amorphous Si3N4 with surface densities of 4.3 NH2 and 4.3 NH per nm², reaction NH2* + PhCOOH → C7H5O2* + NH3 (PhCOOH = benzoic acid), 1.16 nm² cell, gas at 10 Pa | transition-state theory on HSE06-D3(BJ)//r2SCAN+rVV10 (remark: r2SCAN+rVV10 missed its lab check on sticking probabilities; its edge-sharing tetrahedra may be unusually reactive; one patch of a glass that a learned potential made; the slab has a lower form) | kB T² d ln k/dT for the reaction from the adsorbed state at 250 °C: 1.00 eV | base-10 logarithm of the unimolecular rate constant from the adsorbed state in s⁻¹ at 250 °C: 3.1 | base-10 logarithm of the reverse rate coefficient in s⁻¹ at 250 °C: 4.0 | log10 of the probability of reaction per gas-surface collision at 250 °C: -3.7
amorphous Al2O3 with 7.2 OH per nm², reaction O-H* + MoCl5 → O-MoCl4* + HCl at a full inhibitor layer of acetic acid (bound by AcOH + OH* → C2H3O2* + H2O; 5.4 per nm²), less one molecule per cell,, 1.11 nm² cell, gas at 10 Pa | transition-state theory on r2SCAN+rVV10 (remark: not checked against measurements; a surface atom is drawn up, over an unknown barrier; from a constrained structure, not a true saddle; one patch of a glass that a learned potential made; the reference layer relaxed to a lower form; the slab has a lower form; the top may be a constrained point on the way into the layer; with estimated vibrations) | kB T² d ln k/dT for the reaction from the adsorbed state at 400 °C: 2.40 eV | log10 A (s⁻¹), reaction from the adsorbed state, 400 °C: 13.2 | base-10 logarithm of the unimolecular rate constant from the adsorbed state in s⁻¹ at 400 °C: -4.8 | base-10 logarithm of the reverse rate coefficient in s⁻¹ at 400 °C: 0.3 | log10 of the probability of reaction per gas-surface collision at 400 °C: -15.5
bare TiN(100), reaction Hf(NMe2)4 → C8H23HfN4* + H* (by C-H scission, on the surface's metal atoms; Hf(NMe2)4 = tetrakis(dimethylamido)hafnium) at a full inhibitor layer of butanal (bound by butanal → C4H7O* + ½ H2; 5.6 per nm²), less one molecule per cell,, 1.78 nm² cell, gas at 10 Pa | transition-state theory on r2SCAN+rVV10 (remark: not checked against measurements; a higher saddle may lie on the way; an unconfirmed saddle; with estimated vibrations) | kB T² d ln k/dT for the reaction from the adsorbed state at 250 °C: 2.26 eV | log10 A (s⁻¹), reaction from the adsorbed state, 250 °C: 7.8 | base-10 logarithm of the unimolecular rate constant from the adsorbed state in s⁻¹ at 250 °C: -13.9 | base-10 logarithm of the reverse rate coefficient in s⁻¹ at 250 °C: 12.3 | log10 of the probability of reaction per gas-surface collision at 250 °C: -26.1
SiOCH, modeled as methylated amorphous SiO2 with 2.8 Si-CH3 and 1.4 OH per nm², reaction O-H* + Ru(cymene)(chd) → O-Ru(cymene)(chd·H)* (Ru(cymene)(chd) = (1,3-cyclohexadiene)(p-cymene)ruthenium) at a full inhibitor layer of (dimethylamino)trimethylsilane (bound by SiMe3(NMe2) + H* → SiC3H9* + C2H7N; 0.7 per nm²), 1.45 nm² cell, gas at 10 Pa | transition-state theory on HSE06-D3(BJ)//r2SCAN+rVV10 (remark: not checked against measurements; from a constrained structure, not a true saddle; one patch of a glass that a learned potential made; the slab may have a lower form; with estimated vibrations) | kB T² d ln k/dT for the reaction from the adsorbed state at 250 °C: 1.80 eV | base-10 logarithm of the unimolecular rate constant from the adsorbed state in s⁻¹ at 250 °C: -5.5 | base-10 logarithm of the reverse rate coefficient in s⁻¹ at 250 °C: 1.0 | log10 of the gross forward rate per site in s⁻¹ at 250 °C, not corrected for the reverse reaction: -12.8
clean W(110), reaction HfCp(NMe2)3 → C11H22HfN3* + H* (by C-H scission; HfCp(NMe2)3 = (cyclopentadienyl)tris(dimethylamido)hafnium) at a full inhibitor layer of iodoethane (bound by EtI → C2H4* + I* + ½ H2; 2.7 per nm²), 1.48 nm² cell, gas at 10 Pa | transition-state theory on optB88-vdW//r2SCAN+rVV10 (remark: not checked against measurements; an unconfirmed saddle; the inhibitors move aside, over an unknown barrier; with estimated vibrations) | kB T² d ln k/dT for the reaction from the adsorbed state at 250 °C: 0.64 eV | base-10 logarithm of the unimolecular rate constant from the adsorbed state in s⁻¹ at 250 °C: 2.0 | log10 of the probability of reaction per gas-surface collision at 250 °C: -9.3
clean Cu(111), reaction Hf(OtBu)4 → C16H35HfO4* + H* (by C-H scission; Hf(OtBu)4 = tetrakis(tert-butoxo)hafnium) at a full inhibitor layer of ethanol (bound by EtOH → C2H5O* + ½ H2; 4.7 per nm²), 1.48 nm² cell, gas at 10 Pa | transition-state theory on r2SCAN+rVV10 (remark: not checked against measurements; an unconfirmed saddle; the inhibitors move aside, over an unknown barrier; with estimated vibrations) | kB T² d ln k/dT for the reaction from the adsorbed state at 250 °C: 1.50 eV | log10 A (s⁻¹), reaction from the adsorbed state, 250 °C: 11.6 | base-10 logarithm of the unimolecular rate constant from the adsorbed state in s⁻¹ at 250 °C: -2.9 | base-10 logarithm of the reverse rate coefficient in s⁻¹ at 250 °C: 7.8 | log10 of the probability of reaction per gas-surface collision at 250 °C: -15.9
NH2/OH/NH-terminated amorphous Si2N2O (1.7, 3.4 and 3.4 groups/nm², respectively), reaction PH3 → PH2* + H* (with the H going to the surface's N or O, opening one of the surface's Si-N bonds), 1.18 nm² cell, gas at 10 Pa | transition-state theory on ωB97M-V//r2SCAN+rVV10 (remark: r2SCAN+rVV10 missed its lab check on sticking probabilities; its edge-sharing tetrahedra may be unusually reactive; one patch of a glass that a learned potential made; the slab has a lower form) | kB T² d ln k/dT for the reaction from the adsorbed state at 250 °C: 2.04 eV | base-10 logarithm of the unimolecular rate constant from the adsorbed state in s⁻¹ at 250 °C: -8.5 | base-10 logarithm of the reverse rate coefficient in s⁻¹ at 250 °C: -0.7 | log10 of the gross forward rate per site in s⁻¹ at 250 °C, not corrected for the reverse reaction: -15.9
(0001) surface of wurtzite CoO bearing 5.7 bridging OH groups per square nanometre, representing cobalt native oxide, reaction C6H6N* + H2 → aniline + H* at a full inhibitor layer of aniline (bound by aniline + OH* → C6H6N* + H2O; 3.6 per nm²), 1.40 nm² cell, gas at 10 Pa | transition-state theory on r2SCAN+rVV10 (remark: this method missed its lab check on layers' densities and losses; includes a rearrangement of the surface; the reference surface relaxed to a lower form; the surface rearranged as it relaxed) | kB T² d ln k/dT for the reaction from the adsorbed state at 250 °C: 0.46 eV | log10 A (s⁻¹), reaction from the adsorbed state, 250 °C: 11.1 | base-10 logarithm of the unimolecular rate constant from the adsorbed state in s⁻¹ at 250 °C: 6.7
clean Ru(0001), reaction Hf(NMe2)4 → C8H23HfN4* + H* (by C-H scission; Hf(NMe2)4 = tetrakis(dimethylamido)hafnium) at a full inhibitor layer of methanethiol (bound by MeSH → CH3S* + ½ H2; 6.3 per nm²), 1.57 nm² cell, gas at 10 Pa | transition-state theory on r2SCAN+rVV10 (remark: not checked against measurements; with estimated vibrations) | kB T² d ln k/dT for the reaction from the adsorbed state at 250 °C: 1.48 eV | log10 A (s⁻¹), reaction from the adsorbed state, 250 °C: 8.6 | base-10 logarithm of the unimolecular rate constant from the adsorbed state in s⁻¹ at 250 °C: -5.6 | base-10 logarithm of the reverse rate coefficient in s⁻¹ at 250 °C: 5.8 | log10 of the probability of reaction per gas-surface collision at 250 °C: -18.8
bare Mo(110), reaction MoO2Cl2 → MoO2Cl* + Cl* at a full inhibitor layer of 1,3-dimethylimidazol-2-ylidene (bound by IMe → C5H7N2* + ½ H2; 2.6 per nm²), 1.54 nm² cell, gas at 10 Pa | transition-state theory on rev-vdW-DF2//r2SCAN+rVV10 (remark: not checked against measurements; an unconfirmed saddle; the inhibitors move aside, over an unknown barrier; with estimated vibrations) | kB T² d ln k/dT for the reaction from the adsorbed state at 400 °C: 0.22 eV | base-10 logarithm of the unimolecular rate constant from the adsorbed state in s⁻¹ at 400 °C: 11.6 | base-10 logarithm of the reverse rate coefficient in s⁻¹ at 400 °C: -0.9 | log10 of the probability of reaction per gas-surface collision at 400 °C: 0.0
W native oxide, modeled as a-WO3 with 4.1 OH/nm², reaction Hf(NMe2)4 → HfC8H24N4(H2)* (in which the surface's O-H bond parts, with what it took from the surface in brackets; Hf(NMe2)4 = tetrakis(dimethylamido)hafnium) at a full inhibitor layer of (dimethylamino)trimethylsilane (bound by SiMe3(NMe2) + H* → SiC3H9* + C2H7N; 2.7 per nm²), less one molecule per cell,, 1.46 nm² cell, gas at 10 Pa | transition-state theory on rev-vdW-DF2//r2SCAN+rVV10 (remark: not checked against measurements; an unconfirmed saddle; one patch of a glass that a learned potential made; with estimated vibrations) | kB T² d ln k/dT for the reaction from the adsorbed state at 250 °C: 1.40 eV | base-10 logarithm of the unimolecular rate constant from the adsorbed state in s⁻¹ at 250 °C: -3.9 | base-10 logarithm of the reverse rate coefficient in s⁻¹ at 250 °C: 4.7 | log10 of the gross forward rate per site in s⁻¹ at 250 °C, not corrected for the reverse reaction: -13.8
H-passivated Si(100)-2×1 with each dimer atom bonded to one H, reaction Si-H* + Mo(PhEt)2 → Si-Mo(PhEt)(PhEt·H)* (Mo(PhEt)2 = bis(ethylbenzene)molybdenum), 1.18 nm² cell, gas at 10 Pa | transition-state theory on rev-vdW-DF2//r2SCAN+rVV10 (remark: this method missed its lab check on sticking probabilities; a lower path may exist; an electron probably moves on adsorption; crowded by its periodic images; the saddle may be that of another motion) | kB T² d ln k/dT for the reaction from the adsorbed state at 250 °C: 1.37 eV | base-10 logarithm of the unimolecular rate constant from the adsorbed state in s⁻¹ at 250 °C: -0.9
NH2/NH3-terminated AlN(0001), with NH2 on 3/4 and NH3 on 1/4 of the topmost Al atoms, reaction NH2* + BuSH → SBu* + NH3 (BuSH = butanethiol), 1.00 nm² cell, gas at 10 Pa | transition-state theory on r2SCAN+rVV10 (remark: this method missed its lab check on sticking probabilities; the polar slab has an unscreened field; the saddle may be that of another motion) | kB T² d ln k/dT for the reaction from the adsorbed state at 250 °C: 2.03 eV | log10 A (s⁻¹), reaction from the adsorbed state, 250 °C: 13.0 | base-10 logarithm of the unimolecular rate constant from the adsorbed state in s⁻¹ at 250 °C: -6.6 | base-10 logarithm of the reverse rate coefficient in s⁻¹ at 250 °C: -3.0 | log10 of the probability of reaction per gas-surface collision at 250 °C: -19.4
amorphous HfO2 with 6.7 OH per nm², reaction [C5H7O2]* + Hf(OtBu)4 → OtBu* + [C5H7O2]Hf(OtBu)3* (Hf(OtBu)4 = tetrakis(tert-butoxo)hafnium) at a full inhibitor layer of acetylacetone (enol) (bound by Hacac + OH* → C5H7O2* + H2O; 3.3 per nm²), 1.19 nm² cell, gas at 10 Pa | transition-state theory on ωB97M-V//r2SCAN+rVV10 (remark: not checked against measurements; a higher saddle may lie on the way; an unconfirmed saddle; crowded by its periodic images; one patch of a glass that a learned potential made; with estimated vibrations) | kB T² d ln k/dT for the reaction from the adsorbed state at 250 °C: 3.22 eV | base-10 logarithm of the unimolecular rate constant from the adsorbed state in s⁻¹ at 250 °C: -22.3
Cu2O(100) with a bridging OH density of 5.6 nm⁻², as a model of the native oxide on Cu, reaction Ru(EtCp)2 → C14H17Ru* + H* (by C-H scission, and then H2O leaves to the gas; Ru(EtCp)2 = bis(ethylcyclopentadienyl)ruthenium) at a full inhibitor layer of bis(dimethylamino)dimethylsilane (bound by SiMe2(NMe2)2 + H* → SiC4H12N* + C2H7N; 1.4 per nm²), less one molecule per cell,, 1.43 nm² cell, gas at 10 Pa | transition-state theory on r2SCAN+rVV10 (remark: not checked against measurements; with estimated vibrations) | kB T² d ln k/dT for the reaction from the adsorbed state at 250 °C: 1.43 eV | log10 A (s⁻¹), reaction from the adsorbed state, 250 °C: 13.6 | base-10 logarithm of the unimolecular rate constant from the adsorbed state in s⁻¹ at 250 °C: -0.1 | base-10 logarithm of the reverse rate coefficient in s⁻¹ at 250 °C: 10.9 | log10 of the probability of reaction per gas-surface collision at 250 °C: -7.2
a-Ta2O5 with a surface OH coverage of 4.7 per nm², reaction C6H6N* + H2O → aniline + OH* at a full inhibitor layer of aniline (bound by aniline + OH* → C6H6N* + H2O; 3.9 per nm²), 1.27 nm² cell, gas at 10 Pa | transition-state theory on rev-vdW-DF2//r2SCAN+rVV10 (remark: r2SCAN+rVV10 missed its lab check on layers' densities and losses; one patch of a glass that a learned potential made; the slab has a lower form) | kB T² d ln k/dT for the reaction from the adsorbed state at 250 °C: 0.47 eV | base-10 logarithm of the unimolecular rate constant from the adsorbed state in s⁻¹ at 250 °C: 7.8 | base-10 logarithm of the reverse rate coefficient in s⁻¹ at 250 °C: 4.6 | −kB d ln k_des/d(1/T) of the gaseous product at 250 °C: 1.08 eV | log10 of the rate coefficient for desorption of the gaseous product in s⁻¹ at 250 °C: 7.8 | log10 of the probability of reaction per gas-surface collision at 250 °C: -1.8
hydroxylated ZrO2(-111) in the monoclinic phase, with 4.5 bridging OH/nm², reaction O-H* + Ru(EtCp)2 → O-Ru(EtCp)* + EtCpH (Ru(EtCp)2 = bis(ethylcyclopentadienyl)ruthenium) at a full inhibitor layer of acetic acid (bound by AcOH + OH* → C2H3O2* + H2O; 4.5 per nm²), less one molecule per cell,, 1.33 nm² cell, gas at 10 Pa | transition-state theory on HSE06-D3(BJ)//r2SCAN+rVV10 (remark: not checked against measurements; with estimated vibrations) | kB T² d ln k/dT for the reaction from the adsorbed state at 250 °C: 3.21 eV | base-10 logarithm of the unimolecular rate constant from the adsorbed state in s⁻¹ at 250 °C: -18.5 | base-10 logarithm of the reverse rate coefficient in s⁻¹ at 250 °C: 5.7 | log10 of the probability of reaction per gas-surface collision at 250 °C: -25.8
a-TiO2 with a surface OH coverage of 4.1 per nm², reaction Ru(dmbd)(CO)3 → Ru(dmbd)(CO)2* + CO (Ru(dmbd)(CO)3 = tricarbonyl(2,3-dimethylbutadiene)ruthenium), 1.46 nm² cell, gas at 10 Pa | transition-state theory on rev-vdW-DF2//r2SCAN+rVV10 (remark: this method missed its lab check on sticking probabilities; one patch of a glass that a learned potential made; with estimated vibrations) | kB T² d ln k/dT for the reaction from the adsorbed state at 250 °C: 1.71 eV | base-10 logarithm of the unimolecular rate constant from the adsorbed state in s⁻¹ at 250 °C: -3.3 | base-10 logarithm of the reverse rate coefficient in s⁻¹ at 250 °C: 8.8 | log10 of the probability of reaction per gas-surface collision at 250 °C: -14.7